Simulation summary

DFT-PBE gives a two-dimensional structure of NbSnS4 a cell parameter a of 3.555 angstrom, a b-axis length of 6.519 angstrom, an average nearest-neighbor distance ⟨d_NN⟩ of 2.508 angstrom, a geometric thickness (center to center of the outermost atoms) of 2.895 angstrom and an average nearest-neighbor distance around Sn (CN = 6) of 2.626 angstrom. DFT-r2SCAN gives the (10-10) surface of NbTiN2 (space group P-3m1) (10.1 Å film) a vacuum work function of 4.00 eV. r²SCAN+SOC predicts that ThPd2Si2 (space group I4/mmm) has a density of states within about 0.4 eV of the Fermi energy of 0.445 states/eV per atom. DFT-PBE gives Mg on the Bi site in BiRuO3 (space group R3c) (sublattice concentration 1/6) a substitutional energy of -2.87 eV.